Crystal; Space group; Method; Minimum first-shell coordination distance d_min of Zn [Å]; Longest Zn–neighbour distance in the first coordination sphere [Å]
KNaZn3O4; Cm; r2SCAN; 1.895; 2.047
Sc6Zn6SnPb2; C2/m; r2SCAN; 2.466; 2.928